Relaxed structures from a DFT study of OH adsorbed on Al-terminated D023-ZrAl3(110)

They can include metastable forms and reference structures, such as a clean host or a free molecule. Learned potentials proposed many of the starting structures, and made any amorphous part.

A slab (Al66HOZr18), relaxed in rev-vdW-DF2 with the first 48 atoms held:
86
Lattice="12.1265 0 0 -0.2084 12.1247 0 0 0 22.5" pbc="T T F"
Al 6.063 0 6
Al 0.993 1.01 6
Al 8.05 2.021 6
Al 2.979 3.031 6
Al 10.036 4.042 6
Al 4.966 5.052 6
Al -0.104 6.062 6
Al 6.952 7.073 6
Al 1.882 8.083 6
Al 8.938 9.094 6
Al 3.869 10.104 6
Al 10.925 11.114 6
Al 3.529 0.505 7.417
Zr 10.662 1.439 7.417
Zr 5.437 2.602 7.417
Al 0.444 3.537 7.417
Al 7.502 4.546 7.417
Zr 2.508 5.481 7.417
Zr 9.41 6.644 7.417
Al 4.416 7.579 7.417
Al 11.474 8.588 7.417
Zr 6.481 9.523 7.417
Zr 1.256 10.685 7.417
Al 8.389 11.62 7.417
Al 6.063 0 8.834
Al 0.993 1.01 8.834
Al 8.05 2.021 8.834
Al 2.979 3.031 8.834
Al 10.036 4.042 8.834
Al 4.966 5.052 8.834
Al -0.104 6.062 8.834
Al 6.952 7.073 8.834
Al 1.882 8.083 8.834
Al 8.938 9.094 8.834
Al 3.869 10.104 8.834
Al 10.925 11.114 8.834
Zr 3.451 0.581 10.25
Al 10.584 1.516 10.25
Al 5.515 2.525 10.25
Zr 0.522 3.46 10.25
Zr 7.423 4.623 10.25
Al 2.43 5.558 10.25
Al 9.488 6.567 10.25
Zr 4.495 7.502 10.25
Zr 11.396 8.665 10.25
Al 6.403 9.599 10.25
Al 1.334 10.608 10.25
Zr 8.467 11.543 10.25
Al 6.062 0.001 11.584
Al 8.047 2.025 11.591
Al 10.031 4.044 11.591
Al -0.105 6.063 11.583
Al 1.885 8.083 11.589
Al 3.869 10.101 11.589
Al 1.005 1.023 11.722
Al 2.971 3.022 11.727
Al 4.985 5.067 11.715
Al 6.937 7.054 11.715
Al 8.948 9.103 11.727
Al 10.912 11.103 11.722
Zr 10.65 1.452 13.058
Zr 5.447 2.595 13.052
Zr 2.506 5.493 13.052
Zr 9.417 6.634 13.052
Zr 6.469 9.525 13.052
Zr 1.268 10.673 13.053
Al 7.475 4.572 13.254
Al 4.465 7.531 13.3
Al 3.467 0.563 13.418
Al 0.507 3.477 13.418
Al 11.415 8.648 13.418
Al 8.45 11.558 13.418
Al -0.1 6.063 14.228
Al 1.882 8.081 14.247
Al 3.871 10.104 14.247
Al 5.854 12.121 14.228
Al 8.045 2.012 14.253
Al 10.045 4.047 14.253
Al 1.003 1.019 14.535
Al 10.917 11.105 14.535
Al 2.966 3.017 14.557
Al 4.914 5.005 14.562
Al 6.999 7.127 14.562
Al 8.953 9.108 14.557
O 6.013 6.011 15.773
H 6.567 5.466 16.366

A slab (Al66HOZr18), relaxed in rev-vdW-DF2 with the first 48 atoms held:
86
Lattice="12.1265 0 0 -0.2084 12.1247 0 0 0 22.5" pbc="T T F"
Al 6.063 0 6
Al 0.993 1.01 6
Al 8.05 2.021 6
Al 2.979 3.031 6
Al 10.036 4.042 6
Al 4.966 5.052 6
Al -0.104 6.062 6
Al 6.952 7.073 6
Al 1.882 8.083 6
Al 8.938 9.094 6
Al 3.869 10.104 6
Al 10.925 11.114 6
Al 3.529 0.505 7.417
Zr 10.662 1.439 7.417
Zr 5.437 2.602 7.417
Al 0.444 3.537 7.417
Al 7.502 4.546 7.417
Zr 2.508 5.481 7.417
Zr 9.41 6.644 7.417
Al 4.416 7.579 7.417
Al 11.474 8.588 7.417
Zr 6.481 9.523 7.417
Zr 1.256 10.685 7.417
Al 8.389 11.62 7.417
Al 6.063 0 8.834
Al 0.993 1.01 8.834
Al 8.05 2.021 8.834
Al 2.979 3.031 8.834
Al 10.036 4.042 8.834
Al 4.966 5.052 8.834
Al -0.104 6.062 8.834
Al 6.952 7.073 8.834
Al 1.882 8.083 8.834
Al 8.938 9.094 8.834
Al 3.869 10.104 8.834
Al 10.925 11.114 8.834
Zr 3.451 0.581 10.25
Al 10.584 1.516 10.25
Al 5.515 2.525 10.25
Zr 0.522 3.46 10.25
Zr 7.423 4.623 10.25
Al 2.43 5.558 10.25
Al 9.488 6.567 10.25
Zr 4.495 7.502 10.25
Zr 11.396 8.665 10.25
Al 6.403 9.599 10.25
Al 1.334 10.608 10.25
Zr 8.467 11.543 10.25
Al 6.075 0.009 11.597
Al 8.064 2.041 11.612
Al 10.017 4.028 11.613
Al 12.015 6.051 11.598
Al 1.884 8.082 11.585
Al 3.871 10.104 11.585
Al 1.005 1.023 11.722
Al 2.963 3.021 11.714
Al 4.98 5.066 11.719
Al 6.939 7.059 11.718
Al 8.949 9.111 11.716
Al 10.912 11.103 11.72
Zr 10.657 1.443 13.016
Zr 2.511 5.489 13.049
Zr 6.471 9.518 13.049
Zr 5.428 2.594 13.05
Zr 9.418 6.652 13.051
Zr 1.264 10.676 13.05
Al 7.45 4.595 13.318
Al 3.448 0.566 13.421
Al 0.508 3.483 13.416
Al 4.488 7.506 13.422
Al 11.41 8.667 13.422
Al 8.442 11.555 13.418
Al 1.887 8.089 14.237
Al 3.862 10.094 14.236
Al 7.926 1.934 14.275
Al 10.121 4.165 14.276
Al -0.069 6.104 14.251
Al 5.81 12.09 14.251
Al 0.984 1.02 14.547
Al 2.964 3.022 14.54
Al 6.95 7.036 14.548
Al 8.944 9.109 14.544
Al 10.914 11.123 14.543
Al 5 5.054 14.552
O 9.368 2.714 15.282
H 9.967 2.123 15.792

A slab (Al66HOZr18), relaxed in rev-vdW-DF2 with the first 48 atoms held:
86
Lattice="12.1265 0 0 -0.2084 12.1247 0 0 0 22.5" pbc="T T F"
Al 6.063 0 6
Al 0.993 1.01 6
Al 8.05 2.021 6
Al 2.979 3.031 6
Al 10.036 4.042 6
Al 4.966 5.052 6
Al -0.104 6.062 6
Al 6.952 7.073 6
Al 1.882 8.083 6
Al 8.938 9.094 6
Al 3.869 10.104 6
Al 10.925 11.114 6
Al 3.529 0.505 7.417
Zr 10.662 1.439 7.417
Zr 5.437 2.602 7.417
Al 0.444 3.537 7.417
Al 7.502 4.546 7.417
Zr 2.508 5.481 7.417
Zr 9.41 6.644 7.417
Al 4.416 7.579 7.417
Al 11.474 8.588 7.417
Zr 6.481 9.523 7.417
Zr 1.256 10.685 7.417
Al 8.389 11.62 7.417
Al 6.063 0 8.834
Al 0.993 1.01 8.834
Al 8.05 2.021 8.834
Al 2.979 3.031 8.834
Al 10.036 4.042 8.834
Al 4.966 5.052 8.834
Al -0.104 6.062 8.834
Al 6.952 7.073 8.834
Al 1.882 8.083 8.834
Al 8.938 9.094 8.834
Al 3.869 10.104 8.834
Al 10.925 11.114 8.834
Zr 3.451 0.581 10.25
Al 10.584 1.516 10.25
Al 5.515 2.525 10.25
Zr 0.522 3.46 10.25
Zr 7.423 4.623 10.25
Al 2.43 5.558 10.25
Al 9.488 6.567 10.25
Zr 4.495 7.502 10.25
Zr 11.396 8.665 10.25
Al 6.403 9.599 10.25
Al 1.334 10.608 10.25
Zr 8.467 11.543 10.25
Al 8.061 2.023 11.587
Al 10.034 4.03 11.587
Al -0.1 6.056 11.586
Al 1.884 8.081 11.586
Al 3.87 10.102 11.586
Al 5.861 12.121 11.586
Al 1 1.027 11.742
Al 2.97 3.018 11.724
Al 4.981 5.061 11.719
Al 6.943 7.057 11.719
Al 8.952 9.103 11.724
Al 10.908 11.107 11.742
Zr 2.512 5.492 13.048
Zr 6.47 9.518 13.048
Zr 10.657 1.444 13.083
Zr 5.459 2.585 13.052
Zr 9.427 6.622 13.052
Zr 1.267 10.674 13.052
Al 3.538 0.521 13.339
Al 11.458 8.579 13.339
Al 0.538 3.471 13.389
Al 7.449 4.598 13.417
Al 4.49 7.507 13.414
Al 8.457 11.527 13.389
Al 8.048 2.004 14.24
Al 10.053 4.043 14.24
Al 1.902 8.079 14.243
Al 3.873 10.084 14.243
Al -0.086 6.041 14.251
Al 5.877 12.106 14.251
Al 2.979 3.012 14.546
Al 4.979 5.053 14.542
Al 6.951 7.059 14.542
Al 8.958 9.095 14.546
Al 1.116 0.977 14.588
Al 10.96 10.992 14.588
O 11.485 0.63 15.359
H 10.918 1.19 15.938
